Simulation summary

Compound & Space group & System & Theory & Remark & Result \\
\hline
β-Ga2O3 & C2/m & substitutional lithium on the gallium site adjacent to substitutional sulfur on the oxygen site, charge -1, spin 1/2, on the Ga site with 4 O at a mean 1.84 Å and the O site with 3 Ga at a mean 1.91 Å, about Cs symmetry, nucleus: Li with 3 O at 1.82 to 1.83 Å and 1 S at 2.37 Å, part of the defect, 2.37 Å from the atom with the most spin & HSE06 & this charge is never the stable one & smallest-magnitude principal value of the ⁷Li hyperfine tensor 1.26 MHz; ⁷Li principal hyperfine coupling constant of intermediate magnitude -3.54 MHz; A(⁷Li) principal value (largest in magnitude) -4.06 MHz \\
the gas-phase reaction CH2CCHNH2 → CHCCHNH + H2 & - & - & rev-vdW-DF2//PBE0-D3(BJ) & the same calculation in ωB97M-V missed its lab check on main-group barriers & single-step activation enthalpy at 298 K 260.4 kJ mol⁻¹ \\
amorphous Ga-Zn mixed oxide with a molar Ga-to-Zn ratio of 5:1 & - & Ga atom (neighbours O at 1.92, 1.93, 2.01 and 2.09 Å; H at 1.55 Å; nearest metal Ga at 2.87 Å; 1.55 Å from the defect) at interstitial H (charge -1; as H on metal; nearest metals Ga at 1.6 Å, Ga at 2.3 Å, Ga at 2.6 Å, Ga at 3.0 Å and Ga at 3.2 Å) & LAK on r2SCAN geometries & such values missed their lab check; a learned potential made the glass; usually not the lowest form at this charge & C_Q(⁷¹Ga) -29.7 MHz; electric field gradient asymmetry parameter 0.54 \\
amorphous Ta2O5 between TiN(001) electrodes with 5.2 more O per nm² & - & Ti atom (bonded to 1 O at 1.81 Å and 5 N at 2.04 to 2.23 Å; bonded to the added O; in the electrode's outer plane) at interstitial O (1.8 Å into the amorphous Ta2O5 from the electrode's outer plane) in a stack & r2SCAN ΔSCF & atoms' shifts narrowly missed their lab check; one small model of the interface; includes a wider rearrangement of the stack; atoms move off their sites & ΔE_B(Ti 2p) relative to the same atom in the defect-free system 0.51 eV \\
P on Si's site with added H near the interface of nitrided SiO2 on the polar faces of 4H-SiC & - & 4H-SiC (0001) Si-face/SiO2 after nitridation, interface 1, 0.7 Å into the 4H-SiC & HISS & one site in one model; not checked against measurements & defect passivation energy (products minus reactants) for a molecular H2 reservoir, with E_F midway between the VBM and CBM of 4H-SiC -0.39 eV \\
amorphous Ga-Zn oxide (Ga:Zn = 1:1) & - & Zn atom (bonded to 4 O; 2.49 Å from the defect) (the higher in shift of 2 such) at interstitial H (charge +1; as a hydroxyl; nearest metals Zn at 2.4 Å, Zn at 2.5 Å, Zn at 2.5 Å, Ga at 3.0 Å and Zn at 3.0 Å) & r2SCAN & not checked against measurements; a learned potential made the glass; without the cell's charged background, about 0.2 eV higher per unit of positive charge; with the core hole its sign may differ & ΔE_B(Zn 1s, initial state) with respect to the pristine-film Zn average -0.09 eV; defect-induced initial-state shift in the Zn 1s binding energy of the same atom 0.47 eV \\
clean Rh(111) & - & C atom (in C5H7O2; bonded to H and 2 C, and to Rh of the surface) of the adsorbed product of the step Cu(acac)2 → Cu(acac)* + acac*, at a coverage of 1.01/nm² & r2SCAN ΔSCF on r2SCAN+rVV10 geometries & its lab check passed, but had no case like this; the product may have lower forms & C 1s BE (vs. E_F, one-point calibration to experiment) 283.81 eV \\
2H-AlN & - & substitutional lithium on the aluminum site adjacent to substitutional titanium on the aluminum site, charge 0, spin 1/2, about Cs symmetry, nucleus: Ti with 4 N at 1.84 to 1.93 Å, part of the defect, 4.97 Å from the atom with the most spin & PBEsol on HSE06 geometries & transition-metal guests' couplings missed their lab check & A_iso(⁴⁷Ti) -0.79 MHz; axial component of the ⁴⁷Ti hyperfine tensor, (A∥ − a_iso)/2 -0.14 MHz \\
gas-phase conversion of RuCl2(CO)3 to Ru(NH2NH)Cl(CO)3 via protonolysis by N2H4 with release of HCl & - & - & r2SCAN-D4//ωB97X-D3(BJ) & the same calculation in ωB97M-V missed its lab check on transition metals' reaction enthalpies & molar reaction enthalpy Δ_rH at T = 298 K -49.5 kJ mol⁻¹ \\
Si-O bond breaking by HF2⁻(aq) in SiO2 modeled as a Si(OSiH3)F2-OSiH3 cluster & - & microsolvated by 2 extra waters, 1 mol/L etchant, associative route & DLPNO-CCSD(T)/CBS//B3LYP-D4 plus ωB97M-V/SMD solvation & this method missed its lab check; in ωB97M-V/SMD it lies below a neighboring minimum, so is no barrier from that side & TS3 free energy referenced to the free reactants (H transfer, 25 °C) 28.2 kJ mol⁻¹ \\
MoC & P-6m2 & vacancy-mediated beryllium diffusion, substituting for Mo, as a complex with a vacant Mo site & r2SCAN & this method missed its lab check & activation energy of diffusion at a fixed vacancy concentration 1.96 eV \\
monoclinic ZrO2 & P2_1/c & substitutional carbon on the oxygen site adjacent to substitutional strontium on the zirconium site, charge-state-specific ground-state geometry & r2SCAN & not checked against measurements & relaxation volume in charge state 0 13.4 Å^3; rate of change of formation energy with (001) in-plane biaxial tensile strain at charge 0 -128 meV/%; formation energy change per unit tensile strain under [100] uniaxial stress, defect charge 0 -59 meV/% \\
atomic Cl adsorbed on Si-terminated NiSi2(111) precovered with 5.2 CH2CHCH2 per nm² & - & 1.15 nm² cell & rev-vdW-DF2 & this method missed its lab check on clean surfaces; the surface itself rearranges; the layer has a lower arrangement that the search missed; the search may have missed a lower arrangement of the layer & surface binding energy of the adsorbate, E_b (negative if bound) -3.57 eV; change in adsorption energy relative to the clean surface (positive = weaker binding) 0.00 eV \\
amorphous In-Ga mixed oxide with a molar In-to-Ga ratio of 2:1 & - & O atom (bonded to 3 In; 3.64 Å from the defect) at an O vacancy (charge 0; the missing O was bonded to 2 In and 1 Ga; nearest metals In at 1.7 Å, In at 1.9 Å, Ga at 2.0 Å, In at 3.6 Å and In at 3.8 Å) & r2SCAN & such values missed their lab check; a learned potential made the glass & NQCC C_Q for ¹⁷O 5.13 MHz; electric field gradient asymmetry parameter 0.30 \\
amorphous In-Ga-Zn oxide (In:Ga:Zn = 2:1:3) & - & O atom (bonded to 1 In, 2 Ga and 1 Zn; to 1 In and 2 Ga without the defect; 3.61 Å from the defect) at interstitial H (charge +1; as a hydroxyl; nearest metals Zn at 2.4 Å, Ga at 2.4 Å, In at 2.4 Å, Zn at 2.6 Å and In at 2.7 Å) & r2SCAN & not checked against measurements; a learned potential made the glass; includes a lasting rearrangement of the glass; without the cell's charged background, about 0.2 eV higher per unit of positive charge; with the core hole its sign may differ & ΔE_B(O 1s, initial state) with respect to the pristine-film O average 0.54 eV; defect-induced initial-state shift in the O 1s binding energy of the same atom 0.51 eV \\
metathesis reaction Co(CH2CHCH2)(CO)3 + AlI3 → CoI(CO)3 + Al(CH2CHCH2)I2 in the gas phase & - & - & ωB97M-V//ωB97X-D3(BJ) & not checked against measurements & H(TS) − ΣH(isolated starting reactants) at 298 K for step 1 of 2 on the singlet path 2.4 kJ mol⁻¹ \\